Simulation summary

We ran r²SCAN on a Fe13Ir3(100) slab (P4/mmm) and found that its surface energy is 2.68 J/m².
We ran r²SCAN on the (211) surface of Ti2ReB2 (P4/mbm) and found that its surface energy is 3.47 J/m².